[AMSET without the carriers' screening of phonons (r2SCAN's bands fitted to HSE06's, with spin-orbit coupling)] BaCu2SnTe2Se2 [P3121, No. 152], temperature: 600, bands: hse06, carriers: electrons, doping: 19: μ_n at 600 K from AMSET = 33 cm² V⁻¹ s⁻¹, electron drift mobility along the second-best axis at T = 600 K from AMSET = 35 cm² V⁻¹ s⁻¹, POP share of the total electron scattering rate at 600 K (pure crystal) = 93 %, 1/τ_POP (electrons, pure crystal, 600 K) = 73.4 per ps, electron mobility at n = 10¹⁹ cm⁻³ and 600 K (AMSET) = 28 cm² V⁻¹ s⁻¹, n-type electrical conductivity from AMSET at a carrier density of 10¹⁹ cm⁻³ and T = 600 K = 45 S/cm
[AMSET without the carriers' screening of phonons (r2SCAN's bands fitted to HSE06's, with spin-orbit coupling)] CuAu2NbTe4 [P-42m, No. 111], temperature: 600, bands: hse06, carriers: electrons, doping: 19: μ_n at 600 K from AMSET = 24 cm² V⁻¹ s⁻¹, electron drift mobility along the second-best axis at T = 600 K from AMSET = 19 cm² V⁻¹ s⁻¹, POP share of the total electron scattering rate at 600 K (pure crystal) = 84 %, 1/τ_POP (electrons, pure crystal, 600 K) = 45.7 per ps, electron mobility at n = 10¹⁹ cm⁻³ and 600 K (AMSET) = 17 cm² V⁻¹ s⁻¹, n-type electrical conductivity from AMSET at a carrier density of 10¹⁹ cm⁻³ and T = 600 K = 27 S/cm
[AMSET without the carriers' screening of phonons (r2SCAN's bands fitted to HSE06's, with spin-orbit coupling)] PbCuScTe3 [Cmcm, No. 63], temperature: 600, bands: hse06, carriers: electrons, doping: 19: μ_n at 600 K from AMSET = 14 cm² V⁻¹ s⁻¹, electron drift mobility along the second-best axis at T = 600 K from AMSET = 16 cm² V⁻¹ s⁻¹, POP share of the total electron scattering rate at 600 K (pure crystal) = 98 %, 1/τ_POP (electrons, pure crystal, 600 K) = 222.1 per ps, electron mobility at n = 10¹⁹ cm⁻³ and 600 K (AMSET) = 14 cm² V⁻¹ s⁻¹, n-type electrical conductivity from AMSET at a carrier density of 10¹⁹ cm⁻³ and T = 600 K = 25 S/cm
[AMSET, without screening, in r2SCAN with spin-orbit coupling] KSnSb [P63mc, No. 186], temperature: 600, carriers: electrons, doping: 19: μ_n at 600 K from AMSET = 98 cm² V⁻¹ s⁻¹, AMSET thermopower at n = 10¹⁹ cm⁻³ and T = 600 K = -387 μV/K, (S²σ)_max (n-type, T = 600 K, AMSET) = 43.8 μW/(cm K²)
[AMSET without the carriers' screening of phonons (r2SCAN's bands fitted to HSE06's, with spin-orbit coupling)] Ba3MgTe2S3 [P63/m, No. 176], temperature: 600, bands: hse06, carriers: electrons, doping: 19: μ_n at 600 K from AMSET = 44 cm² V⁻¹ s⁻¹, electron drift mobility along the second-best axis at T = 600 K from AMSET = 0.0 cm² V⁻¹ s⁻¹, POP share of the total electron scattering rate at 600 K (pure crystal) = 83 %, 1/τ_POP (electrons, pure crystal, 600 K) = 202.1 per ps, electron mobility at n = 10¹⁹ cm⁻³ and 600 K (AMSET) = 40 cm² V⁻¹ s⁻¹, n-type electrical conductivity from AMSET at a carrier density of 10¹⁹ cm⁻³ and T = 600 K = 64 S/cm
[AMSET without the carriers' screening of phonons (r2SCAN's bands fitted to HSE06's, with spin-orbit coupling)] Tl2CaSe2 [R-3m, No. 166], temperature: 600, bands: hse06, carriers: electrons, doping: 19: μ_n at 600 K from AMSET = 5 cm² V⁻¹ s⁻¹, electron drift mobility along the second-best axis at T = 600 K from AMSET = 5 cm² V⁻¹ s⁻¹, POP share of the total electron scattering rate at 600 K (pure crystal) = 84 %, 1/τ_POP (electrons, pure crystal, 600 K) = 318.5 per ps, electron mobility at n = 10¹⁹ cm⁻³ and 600 K (AMSET) = 5 cm² V⁻¹ s⁻¹, n-type electrical conductivity from AMSET at a carrier density of 10¹⁹ cm⁻³ and T = 600 K = 8 S/cm
[AMSET without the carriers' screening of phonons (r2SCAN's bands fitted to HSE06's, with spin-orbit coupling)] SnGeS2 [P21/m, No. 11], temperature: 600, bands: hse06, carriers: electrons, doping: 19: μ_n at 600 K from AMSET = 40 cm² V⁻¹ s⁻¹, electron drift mobility along the second-best axis at T = 600 K from AMSET = 45 cm² V⁻¹ s⁻¹, POP share of the total electron scattering rate at 600 K (pure crystal) = 95 %, 1/τ_POP (electrons, pure crystal, 600 K) = 98.8 per ps, electron mobility at n = 10¹⁹ cm⁻³ and 600 K (AMSET) = 37 cm² V⁻¹ s⁻¹, n-type electrical conductivity from AMSET at a carrier density of 10¹⁹ cm⁻³ and T = 600 K = 59 S/cm
[AMSET, without screening, in r2SCAN with spin-orbit coupling] Sr3LaBi3 [P213, No. 198], temperature: 600, carriers: electrons, doping: 19: μ_n at 600 K from AMSET = 3 cm² V⁻¹ s⁻¹, AMSET thermopower at n = 10¹⁹ cm⁻³ and T = 600 K = -541 μV/K, (S²σ)_max (n-type, T = 600 K, AMSET) = 8.7 μW/(cm K²)
[AMSET without the carriers' screening of phonons (r2SCAN's bands fitted to HSE06's, with spin-orbit coupling)] ScTeSe [P-1, No. 2], temperature: 600, bands: hse06, carriers: electrons, doping: 19: μ_n at 600 K from AMSET = 71 cm² V⁻¹ s⁻¹, electron drift mobility along the second-best axis at T = 600 K from AMSET = 3 cm² V⁻¹ s⁻¹, POP share of the total electron scattering rate at 600 K (pure crystal) = 56 %, 1/τ_POP (electrons, pure crystal, 600 K) = 68.7 per ps, electron mobility at n = 10¹⁹ cm⁻³ and 600 K (AMSET) = 63 cm² V⁻¹ s⁻¹, n-type electrical conductivity from AMSET at a carrier density of 10¹⁹ cm⁻³ and T = 600 K = 101 S/cm
[AMSET, without screening, in r2SCAN with spin-orbit coupling] TlCuHfSe3 [Cmcm, No. 63], temperature: 600, carriers: electrons, doping: 19: μ_n at 600 K from AMSET = 7 cm² V⁻¹ s⁻¹, AMSET thermopower at n = 10¹⁹ cm⁻³ and T = 600 K = -495 μV/K, (S²σ)_max (n-type, T = 600 K, AMSET) = 16.2 μW/(cm K²)
[AMSET without the carriers' screening of phonons (r2SCAN's bands fitted to HSE06's, with spin-orbit coupling)] HfSnSe3 [Pnma, No. 62], temperature: 600, bands: hse06, carriers: electrons, doping: 19: μ_n at 600 K from AMSET = 9 cm² V⁻¹ s⁻¹, electron drift mobility along the second-best axis at T = 600 K from AMSET = 0.0 cm² V⁻¹ s⁻¹, POP share of the total electron scattering rate at 600 K (pure crystal) = 98 %, 1/τ_POP (electrons, pure crystal, 600 K) = 294.6 per ps, electron mobility at n = 10¹⁹ cm⁻³ and 600 K (AMSET) = 9 cm² V⁻¹ s⁻¹, n-type electrical conductivity from AMSET at a carrier density of 10¹⁹ cm⁻³ and T = 600 K = 15 S/cm
[AMSET without the carriers' screening of phonons (r2SCAN's bands fitted to HSE06's, with spin-orbit coupling)] BaThP2 [R-3m, No. 166], temperature: 600, bands: hse06, carriers: electrons, doping: 19: μ_n at 600 K from AMSET = 44 cm² V⁻¹ s⁻¹, electron drift mobility along the second-best axis at T = 600 K from AMSET = 44 cm² V⁻¹ s⁻¹, POP share of the total electron scattering rate at 600 K (pure crystal) = 97 %, 1/τ_POP (electrons, pure crystal, 600 K) = 129.6 per ps, electron mobility at n = 10¹⁹ cm⁻³ and 600 K (AMSET) = 41 cm² V⁻¹ s⁻¹, n-type electrical conductivity from AMSET at a carrier density of 10¹⁹ cm⁻³ and T = 600 K = 66 S/cm
[AMSET without the carriers' screening of phonons (r2SCAN's bands fitted to HSE06's, with spin-orbit coupling)] SrCu2SiTe4 [I-42m, No. 121], temperature: 600, bands: hse06, carriers: electrons, doping: 19: μ_n at 600 K from AMSET = 40 cm² V⁻¹ s⁻¹, electron drift mobility along the second-best axis at T = 600 K from AMSET = 40 cm² V⁻¹ s⁻¹, POP share of the total electron scattering rate at 600 K (pure crystal) = 97 %, 1/τ_POP (electrons, pure crystal, 600 K) = 107.8 per ps, electron mobility at n = 10¹⁹ cm⁻³ and 600 K (AMSET) = 36 cm² V⁻¹ s⁻¹, n-type electrical conductivity from AMSET at a carrier density of 10¹⁹ cm⁻³ and T = 600 K = 58 S/cm
[AMSET without the carriers' screening of phonons (r2SCAN's bands fitted to HSE06's, with spin-orbit coupling)] As2Te2Se [P21/c], temperature: 600, bands: hse06, carriers: electrons, doping: 19: μ_n at 600 K from AMSET = 37 cm² V⁻¹ s⁻¹, electron drift mobility along the second-best axis at T = 600 K from AMSET = 19 cm² V⁻¹ s⁻¹, POP share of the total electron scattering rate at 600 K (pure crystal) = 92 %, 1/τ_POP (electrons, pure crystal, 600 K) = 73.4 per ps, electron mobility at n = 10¹⁹ cm⁻³ and 600 K (AMSET) = 32 cm² V⁻¹ s⁻¹, n-type electrical conductivity from AMSET at a carrier density of 10¹⁹ cm⁻³ and T = 600 K = 51 S/cm